Computed values

r2SCAN with spin-orbit coupling predicts that trigonal CaGe₂S₂ (P-3m1) has an E_inv (r2SCAN, negative for inverted bands) of -0.11 eV.

r2SCAN+rVV10 gives orthorhombic Hf₂Pb₃S₇ (Pnma) a bulk elastic modulus of 58 GPa.

r²SCAN predicts that trigonal In₂ZnSe₃ (P3m1) has a density ρ of 5.18 g cm⁻³ and an atomisation energy per atom of 2.97 eV/atom.

HSE06+D3 gives trigonal Be₄Li₂CN₂ (P-3m1) a net magnetization of 0.00 μB/atom.

r2SCAN+rVV10 gives BaPdSc4O4(OH)8 (P-1) a V/N of 9.6 Å3/atom.

r²SCAN gives rhombohedral TlSbTe₂ (R-3m) a bulk elastic modulus of 33 GPa.

r2SCAN+U+rVV10 gives orthorhombic V₂IClF₄ (Pmma) a V/N of 19.0 Å3/atom.

r²SCAN gives rhombohedral ZrSc₃C₃O (R-3m) a net magnetization of 0.00 μB/atom.

evGW0 from r2SCAN gives orthorhombic ordered Sn₀.₂₅Ge₀.₇₅O₂ (Immm) a minimum vertical QP gap in eigenvalue-only self-consistent GW with fixed W (evGW0) of 4.05 eV.

r2SCAN+U, with HSE06's ε∞ predicts that monoclinic FeCaSbO₅ (C2/c) has a total (electronic + ionic) dielectric constant of 13.1.

HSE06, with r2SCAN's spin-orbit correction gives tetragonal AlMg₂CuTe₄ (I-4) (wavelength: 355, thickness: 2000, diameter: 80, bias: 5, gap: HSE06, bands: semilocal) a computed energy gap of the photodiode's absorbing layer of 2.41 eV.

strained cells' levels (r2SCAN, without spin-orbit coupling) gives tetragonal Zn₂GeTe₄ (I-4) (temperature: 600, bands: hse06, carriers: electrons, doping: 19) an electron DP constant of 1.0 eV.